Simulation summary

r2SCAN meta-GGA gives the (11-20) surface of BaZnGe (P63/mmc) (4.4 Å film) a calculated smallest direct gap of 0.657 eV.

DFT (PBEsol) gives the Sb_S defect (site 1 of 2) in Ag2Al2S3Se (C2) (1 in 12) (remark: doubtful) a net spin magnetization integrated over the cell of 0.106 Bohr magnetons and a max. atomic spin moment ms of 0.026 Bohr magnetons.

MACE-MPA-0 (machine-learned potential) gives Hf substituting for Zr (15-fold site) in Zr3AlS (Cmcm) (1 in 18) (remark: doubtful: it relaxed to a cell whose proportions differ from the given one's by over 8%) a substitution energy of 0.25 eV.

HSE06 hybrid DFT predicts that the (11-20) surface of Au3Sb2 (R-3m) (4.0 Å film) has a WF of 4.56 eV.